DD-r2SCANH with spin-orbit coupling gives K2CuTaSe4 (Fddd) a calculated band gap of 3.49 eV.
r2SCAN+rVV10 predicts that Cs$_{2}$LiScI$_{6}$ (Fm$\bar{3}$m) has a calculated band gap of 2.43 eV.
r2SCAN meta-GGA gives Heusler Ni$_{2}$HfAl (Fm$\bar{3}$m) a calculated band gap of 0.00 eV. Experiment gives it a band gap of 0 eV (Heusler, a metal, no gap).
r2SCAN meta-GGA predicts that Ni3Sn-type La3Al (P63/mmc) has a calculated band gap of 0.00 eV. In experiments on it, the band gap is 0 eV (a metal, no gap).